First-principles data

Rh(CH₂CHCH₂)* + O* -> Rh* + CH₂CHCH₂O* on rhodium(111) was studied in RPBE//rev-vdW-DF2 (remark: this method puts whole depositions too far uphill), where its reaction energy for separately adsorbed reactants and products equals 1.27 eV.
Within RPBE//rev-vdW-DF2, the surface reaction cyclo[C(CHC)CHCHCHCH]* → cyclo[C(CHC)CCHCHCH]* + H* over the Al-terminated (100) plane of RuAl (remark: not checked against measurements) is found to have a reaction energy for separately adsorbed reactants and products of 0.41 eV.